DFT results

Calculations on a (101̄0) slab of wurtzite aluminum monophosphide (6.7 Å thick) with r²SCAN yield a valence band maximum below the vacuum level of 5.99 eV.